Calculated properties

formula	space group	system	functional	remark	result
rock-salt magnesium oxide	-	vacant magnesium site neighboring a vacant oxygen site, global-minimum configuration found for each charge state	DFT (r2SCAN)	not checked against measurements	defect relaxation volume for q = 0 3.8 Å3; minimum dE_f/dε over defect orientations for biaxial tensile strain in the (001) plane, charge state 0 -113 meV/%; (dE_f/dε_∥)_max over orientations, (001) biaxial strain, tension positive, q = 0 -26 meV/%; minimum ∂E_form/∂ε over orientations, uniaxial tension along [110] with lateral relaxation, charge state 0 -54 meV/%; strain derivative of the defect formation energy for uniaxial stress along [110] (tensile strain positive), charge state 0, maximum over defect orientations -12 meV/%
the gas-phase dissociative electron attachment e⁻ + MnOF2 → MnF2 + O⁻	-	-	B2GP-PLYP-D3(BJ)//ωB97X-D3(BJ)	not checked against measurements; the double hybrid and the other functionals disagree; spin-contaminated	thermochemical onset at 0 K 0.30 eV
amorphous Ta2O5 surface with an OH density of 4.7 nm⁻²	-	reaction [C6H6N]* + HfCl4 → Cl* + [C6H6N]HfCl3 at a full inhibitor layer of aniline (bound by aniline + OH* → C6H6N* + H2O; 3.9 per nm²), less one molecule per cell,, lateral cell area: 1.27 nm²	r2SCAN+rVV10	not checked against measurements; one patch of a glass that a learned potential made; the slab has a lower form	reaction energy to the fully separated products, referenced to the separated reactants 0.73 eV
gallium zinc oxide (amorphous, 1 Ga per 1 Zn)	-	O atom (bonded to 2 Ga and 1 Zn; 3.05 Å from the defect) at an O vacancy (charge +2; the missing O was bonded to 1 Ga and 3 Zn; nearest metals Zn at 2.0 Å, Zn at 2.3 Å, Zn at 2.5 Å, Ga at 3.2 Å and Ga at 3.2 Å)	DFT (r2SCAN)	not checked against measurements; a learned potential made the glass; includes a lasting rearrangement of the glass; without the cell's charged background, about 0.2 eV higher per unit of positive charge; with the core hole its sign may differ	O 1s binding energy shift in the initial-state approximation, relative to the O mean in the pristine film 0.57 eV; change in the atom's initial-state O 1s binding energy on introducing the defect 0.42 eV
a-SiO2 between two W(110) contacts (1.8 extra O/nm²)	-	Si atom (bonded to 4 O at 1.60 to 1.62 Å; 4.6 Å into the amorphous SiO2 from the electrode's outer plane) in a stack	DFT (r2SCAN)	one small model of the interface; the stack has a lower, rebuilt form	ground-state Bader charge of Si 3.37 e; number of screening electrons drawn onto the core-hole atom in states within roughly 1 eV of the Fermi energy 0.01
cubic diamond (carbon)	-	zinc at an interstitial site, charge state -1, 1 unpaired electron, free-carrier scattering neglected, defect concentration 1 × 10²⁰ cm⁻³	HSE06 (partly with r2SCAN force constants) + T-matrix and Boltzmann transport	the same calculation in r2SCAN missed its lab check on dopants that give free carriers; leaves out scattering by the defect's spin or reorientation; from a small supercell, whose images affect the defect strongly	LTC at 300 K with the defect modelled as massless and altering only the interatomic force constants 790 W m-1 K-1
reaction CH2CH(CH)O* + O* → CH2CH(C)O* + OH* on the Rh(211) surface	-	-	optB88-vdW//rev-vdW-DF2	not checked against measurements	reaction energy with each species adsorbed separately -0.50 eV
tetragonal Al3Zr (zirconium trialuminide)	I4/mmm	tungsten at the aluminum position, Al on 4e sites, Al3Zr prototype (D0_23)	LAK + defect scattering theory	not checked against measurements	isotropic average of the dilute-limit defect resistivity per at.% 43.3 μΩ cm per at.%